Simulation summary

| Formula | Case | Theory | Remark | Result |
|---|---|---|---|---|
| substitutional Ca_Pb at the 180° domain boundary on (100) in tetragonal PbTiO3 | epitaxially strained to SrTiO3 (a and b fixed), charge state q = 0, defect at fractional coordinates (0, 0, 0) of the non-polar parent cell, one defect per 65 Å² of wall | HSE06 on r²SCAN+rVV10 geometries | not checked against measurements | binding energy between defect and domain wall, Eb > 0 for attraction -0.003 eV; absolute value of the defect energy difference between the two domains 0.002 eV |
| Al vacancy at the 180° domain wall on (10-10) in wurtzite AlN | IDB* boundary (zigzag), defect carrying charge -3, sheet density of one defect per 185 Å² | PBEsol on r²SCAN+rVV10 geometries | not checked against measurements; uncorrected for its images' field, which can attract the wall | binding energy between defect and domain wall, Eb > 0 for attraction 0.686 eV; absolute value of the defect energy difference between the two domains 0.000 eV |
| Al substituting for Zr paired with an O vacancy at the 180° domain wall on (100) in polar orthorhombic (Pca2₁) ZrO2 | with the tetragonal pattern reversed and the polar layers in register, charge +1, defect at (0, 0, 0) and (-0.25, -0.25, 0.25) of the non-polar parent's cell, 3-fold O site, one defect per 51 Å² of wall | HSE06 on r²SCAN+rVV10 geometries | not checked against measurements; the wall slides freely from some places; uncorrected for its images' field, which can attract the wall | binding energy between defect and domain wall, Eb > 0 for attraction 0.625 eV |
| substitutional N on the O site at the 90° head-to-tail (011) domain wall of orthorhombic Pca2_1 HfO2 | a twin that exchanges b and c, by the operation (a,c,b), charge -1, defect at (0.25, 0.75, 0.25) of the non-polar parent's cell, O site 3-fold in one domain and 4-fold in the other, one defect per 74 Å² of wall | LDA on r²SCAN+rVV10 geometries | not checked against measurements; the periodic cell distorts the wall's potential step; the wall slides freely from some places; a deeper place may be missing; uncorrected for its images' field, which can attract the wall | binding energy between defect and domain wall, Eb > 0 for attraction 0.062 eV |
| Si dopant on the Hf site at the 180° (110) domain wall in orthorhombic Pca2_1 Hf0.5Zr0.5O2 | with the tetragonal pattern reversed and the polar layers in register, cations ordered in planes that alternate along c, charge 0, defect at (0, 0, 0) of the non-polar parent's cell, one defect per 74 Å² of wall | PBEsol on r²SCAN+rVV10 geometries | not checked against measurements; the wall is held partway through a step, so it depends on the defects' spacing | binding energy between defect and domain wall, Eb > 0 for attraction 0.339 eV |
| Gd substituting for Hf paired with an O vacancy at the 180° domain wall on (010) in polar orthorhombic (Pca2₁) Hf0.5Zr0.5O2 | with the tetragonal pattern reversed and the polar layers in register, which is locally Pbca, cations ordered in planes that alternate along c, charge +1, defect at (0, 0, 0) and (0.25, -0.25, 0.25) of the non-polar parent's cell, 3-fold O site, one defect per 53 Å² of wall | PBEsol on r²SCAN+rVV10 geometries | not checked against measurements; uncorrected for its images' field, which can attract the wall | binding energy between defect and domain wall, Eb > 0 for attraction 0.046 eV; absolute value of the defect energy difference between the two domains 0.000 eV |
| V_O point defect at the 180° DW on (110) in o-Hf0.5Zr0.5O2 (Pca2_1) | with the tetragonal pattern reversed and the polar layers in register, cations ordered in planes that alternate along c, charge 0, defect at (0.25, 0.25, 0.25) of the non-polar parent's cell, 4-fold O site, one defect per 74 Å² of wall | LDA on r²SCAN+rVV10 geometries | not checked against measurements | binding energy between defect and domain wall, Eb > 0 for attraction 0.053 eV; absolute value of the defect energy difference between the two domains 0.037 eV |
| Y substituting for Hf paired with an O vacancy at the 180° domain wall on (110) in polar orthorhombic (Pca2₁) HfO2 | with the tetragonal pattern reversed and the polar layers in register, charge +1, defect at (0, 0, 0) and (0.25, -0.25, 0.25) of the non-polar parent's cell, 3-fold O site, one defect per 73 Å² of wall | HSE06 on r²SCAN+rVV10 geometries | not checked against measurements; uncorrected for its images' field, which can attract the wall | binding energy between defect and domain wall, Eb > 0 for attraction 1.170 eV; absolute value of the defect energy difference between the two domains 0.001 eV |
| Al dopant on the Hf site at the 180° (100) domain wall in orthorhombic Pca2_1 HfO2 | with the tetragonal pattern reversed and the polar layers in register, charge -1, defect at (0, 0, 0) of the non-polar parent's cell, one defect per 51 Å² of wall | LDA on r²SCAN+rVV10 geometries | not checked against measurements; the wall slides freely from some places; the wall is held partway through a step, so it depends on the defects' spacing; uncorrected for its images' field, which can attract the wall | binding energy between defect and domain wall, Eb > 0 for attraction 0.326 eV |
| proton attached to N at the 180° (10-10) domain boundary in wurtzite-type GaN | IDB* boundary (zigzag), defect carrying charge +1, sheet density of one defect per 99 Å² | r²SCAN+rVV10 | not checked against measurements; uncorrected for its images' field, which can attract the wall | binding energy between defect and domain wall, Eb > 0 for attraction 0.586 eV; absolute value of the defect energy difference between the two domains 0.000 eV |
| vacancy of Pb paired with a vacancy of O at the head-to-tail 90° domain wall on (101) in tetragonal PbTiO3 | charge 0, defect at (0, 0, 0) and (-0.5, 0, -0.5) of the non-polar parent's cell, one defect per 89 Å² of wall | HSE06 on r²SCAN+rVV10 geometries | not checked against measurements | binding energy between defect and domain wall, Eb > 0 for attraction 0.295 eV; absolute value of the defect energy difference between the two domains 0.012 eV |
| vacancy of Li at the 180° domain wall on (11-20) in R3c LiTaO3 | Y-type wall, q = -1, defect at (0.25, 0.25, 0.25) in the rhombohedral cell of the paraelectric parent, 81 Å² of wall per defect | HSE06 on r²SCAN+rVV10 geometries | not checked against measurements; uncorrected for its images' field, which can attract the wall | binding energy between defect and domain wall, Eb > 0 for attraction 0.057 eV; absolute value of the defect energy difference between the two domains 0.002 eV |
| Ta_Nb defect at the (11-20) 180° domain wall in R3c LiNbO3 | Y-type wall, q = 0, defect at (0, 0, 0) in the rhombohedral cell of the paraelectric parent, 82 Å² of wall per defect | LDA on r²SCAN+rVV10 geometries | not checked against measurements | binding energy between defect and domain wall, Eb > 0 for attraction 0.024 eV; absolute value of the defect energy difference between the two domains 0.001 eV |
| V_O point defect at the 180° DW on (100) in o-HfO2 (Pca2_1) | with the tetragonal pattern reversed and the polar layers in register, charge +2, defect at (0.25, 0.25, 0.25) of the non-polar parent's cell, 4-fold O site, one defect per 51 Å² of wall | r²SCAN on r²SCAN+rVV10 geometries | not checked against measurements; the wall slides freely from some places; uncorrected for its images' field, which can attract the wall | binding energy between defect and domain wall, Eb > 0 for attraction 0.418 eV |
| Sc substituting for Al paired with O substituting for N at the 180° domain wall on (10-10) in wurtzite AlN | zigzag inversion domain boundary IDB*, charge state +1, defect at fractional coordinates (0.333, 0.667, 0) and (-0.333, 0.333, 0) of the non-polar parent cell, one defect per 93 Å² of wall | LDA on r²SCAN+rVV10 geometries | not checked against measurements; uncorrected for its images' field, which can attract the wall | binding energy between defect and domain wall, Eb > 0 for attraction 0.216 eV; absolute value of the defect energy difference between the two domains 0.000 eV |
| Ca dopant on the Al sublattice at the (10-10)-plane 180° domain wall in wurtzite AlN | IDB* boundary (zigzag), defect carrying charge -1, sheet density of one defect per 93 Å² | PBEsol on r²SCAN+rVV10 geometries | not checked against measurements; uncorrected for its images' field, which can attract the wall | binding energy between defect and domain wall, Eb > 0 for attraction 0.147 eV; absolute value of the defect energy difference between the two domains 0.000 eV |
| H dopant on the O site at the 180° (100) domain wall in orthorhombic Pca2_1 HfO2 | with the tetragonal pattern reversed and the polar layers in register, charge +1, defect at (0.25, 0.75, 0.25) of the non-polar parent's cell, 3-fold O site, one defect per 51 Å² of wall | HSE06 on r²SCAN+rVV10 geometries | not checked against measurements; the wall slides freely from some places; uncorrected for its images' field, which can attract the wall | binding energy between defect and domain wall, Eb > 0 for attraction 0.450 eV |
| substitutional Al on the Hf site at the 90° head-to-tail (011) domain wall of orthorhombic Pca2_1 Hf0.5Zr0.5O2 | a twin that exchanges b and c, by the operation (a,c,b), cations ordered in planes that alternate along a, charge -1, defect at (0, 0, 0) of the non-polar parent's cell, one defect per 75 Å² of wall | HSE06 on r²SCAN+rVV10 geometries | not checked against measurements; the periodic cell distorts the wall's potential step; the wall slides freely from some places; uncorrected for its images' field, which can attract the wall | binding energy between defect and domain wall, Eb > 0 for attraction 0.239 eV |
| Fe dopant on the Al sublattice at the (21-30)-plane 180° domain wall in wurtzite AlN | IDB*, kink density 1 per 2.5 cells, wall displacement via kink migration, charge 0, wall coverage one defect per 82 Å² | LDA on r²SCAN+rVV10 geometries | not checked against measurements | binding energy between defect and domain wall, Eb > 0 for attraction 0.029 eV; absolute value of the defect energy difference between the two domains 0.000 eV |
| B dopant on the Al sublattice at the (21-30)-plane 180° domain wall in wurtzite AlN | IDB*, kink density 1 per 2.5 cells, wall displacement via kink migration, charge 0, wall coverage one defect per 82 Å² | r²SCAN on r²SCAN+rVV10 geometries | not checked against measurements | binding energy between defect and domain wall, Eb > 0 for attraction 0.223 eV; absolute value of the defect energy difference between the two domains 0.000 eV |
| O vacancy at the 180° domain wall on (10-10) in wurtzite ZnO | IDB* boundary (zigzag), defect carrying charge +2, sheet density of one defect per 101 Å² | r²SCAN+rVV10 | not checked against measurements; uncorrected for its images' field, which can attract the wall | binding energy between defect and domain wall, Eb > 0 for attraction 0.277 eV; absolute value of the defect energy difference between the two domains 0.000 eV |
| O_N–V_Al complex at the 180° domain wall parallel to (21-30) in wz-AlN | IDB* structure, kink-kink separation 2.5 cells, kink-mediated wall motion using the existing kinks, charge q = -2, defect at (0.333, 0.667, 0) + (0.333, 0.667, -0.5) in nonpolar-parent fractional coordinates, areal density 1/(82 Å²) on the wall | LDA on r²SCAN+rVV10 geometries | not checked against measurements; the defect partly reverses its neighbours; uncorrected for its images' field, which can attract the wall | binding energy between defect and domain wall, Eb > 0 for attraction 0.306 eV; absolute value of the defect energy difference between the two domains 0.848 eV |
| Sr dopant on the Al sublattice at the (11-20)-plane 180° domain wall in wurtzite AlN | armchair IDB, charge state q = -1, defect coverage of 1 per 107 Å² of domain wall | PBEsol on r²SCAN+rVV10 geometries | not checked against measurements; a deeper place may be missing; uncorrected for its images' field, which can attract the wall | binding energy between defect and domain wall, Eb > 0 for attraction 0.050 eV |
| a proton bound to O at the 180° domain wall on (010) in polar orthorhombic (Pca21) ZrO2 | with the tetragonal pattern reversed and the polar layers in register, which is locally Pbca, charge +1, defect at (0.25, 0.75, 0.25) of the non-polar parent's cell, 3-fold O site, one defect per 54 Å² of wall | r²SCAN on r²SCAN+rVV10 geometries | not checked against measurements; uncorrected for its images' field, which can attract the wall | binding energy between defect and domain wall, Eb > 0 for attraction 0.020 eV; absolute value of the defect energy difference between the two domains 0.001 eV |
| La dopant on the Hf site at the 180° (010) domain wall in orthorhombic Pca2_1 Hf0.5Zr0.5O2 | with the tetragonal pattern reversed and the polar layers in register, which is locally Pbca, cations ordered in planes that alternate along c, at +1% biaxial strain across the polar axis, charge -1, defect at (0, 0, 0) of the non-polar parent's cell, one defect per 53 Å² of wall | LDA on r²SCAN+rVV10 geometries | not checked against measurements; uncorrected for its images' field, which can attract the wall | binding energy between defect and domain wall, Eb > 0 for attraction 0.073 eV; absolute value of the defect energy difference between the two domains 0.000 eV |
| N dopant on the O site at the 180° (100) domain wall in orthorhombic Pca2_1 Hf0.5Zr0.5O2 | charge state -1, 3-fold O site, defect position (0.25, 0.75, 0.25) in the cell of the nonpolar parent phase, alternating cation layers along c, tetragonal pattern and polar-layer registry preserved, 1 defect/51 Å² of wall | HSE06 on r²SCAN+rVV10 geometries | not checked against measurements; the fixed cell favours places midway through a step; uncorrected for its images' field, which can attract the wall | binding energy between defect and domain wall, Eb > 0 for attraction -0.035 eV |
| La dopant on the Hf site at the 180° (010) domain wall in orthorhombic Pca2_1 HfO2 | with the tetragonal pattern kept and the polar layers in register, at -1% biaxial strain across the polar axis, charge -1, defect at (0, 0, 0) of the non-polar parent's cell, one defect per 53 Å² of wall | r²SCAN+rVV10 | not checked against measurements; the wall slides freely from some places; uncorrected for its images' field, which can attract the wall | binding energy between defect and domain wall, Eb > 0 for attraction 0.296 eV |
| Mg dopant on the Ga sublattice at the (10-10)-plane 180° domain wall in wurtzite GaN | IDB* boundary (zigzag), defect carrying charge -1, sheet density of one defect per 197 Å² | HSE06 on r²SCAN+rVV10 geometries | not checked against measurements; uncorrected for its images' field, which can attract the wall | binding energy between defect and domain wall, Eb > 0 for attraction 0.094 eV; absolute value of the defect energy difference between the two domains 0.000 eV |
| C dopant on the N sublattice at the (10-10)-plane 180° domain wall in wurtzite AlN | zigzag IDB* model, biaxial basal strain Δa/a = -2%, one defect (q = -1) in each 92 Å² of wall | LDA on r²SCAN+rVV10 geometries | not checked against measurements; uncorrected for its images' field, which can attract the wall | binding energy between defect and domain wall, Eb > 0 for attraction 0.032 eV; absolute value of the defect energy difference between the two domains 0.000 eV |
| Ti in place of Zr at the 180° domain wall on (010) in polar orthorhombic (Pca21) ZrO2 | with the tetragonal pattern kept and the polar layers in register, charge 0, defect at (0, 0, 0) of the non-polar parent's cell, one defect per 54 Å² of wall | HSE06 on r²SCAN+rVV10 geometries | not checked against measurements | binding energy between defect and domain wall, Eb > 0 for attraction 0.222 eV; absolute value of the defect energy difference between the two domains 0.003 eV |
| Ca_Li defect at the (11-20) 180° domain wall in R3c LiNbO3 | Y-type wall, q = +1, defect at (0.25, 0.25, 0.25) in the rhombohedral cell of the paraelectric parent, 82 Å² of wall per defect | r²SCAN on r²SCAN+rVV10 geometries | not checked against measurements; uncorrected for its images' field, which can attract the wall | binding energy between defect and domain wall, Eb > 0 for attraction 0.033 eV; absolute value of the defect energy difference between the two domains 0.001 eV |
| B_Ga–Sc_Ga complex at a (10-10)-oriented 180° domain wall in wurtzite-phase GaN | zigzag inversion domain boundary IDB*, charge state 0, defect at fractional coordinates (0.333, 0.667, 0) and (-0.667, -0.333, 0) of the non-polar parent cell, one defect per 99 Å² of wall | LDA on r²SCAN+rVV10 geometries | not checked against measurements | binding energy between defect and domain wall, Eb > 0 for attraction 0.248 eV; absolute value of the defect energy difference between the two domains 0.000 eV |